Calculated properties

With GGA-PBEsol, we obtain for σ-nickel diphosphate (remark: not the ground state) a largest spin moment on one atom of 1.625 μB.
Calculations on CeTiGe [I4/mmm] with PET-OMat-S (machine-learned potential) yield a formation energy of -0.56 eV per atom.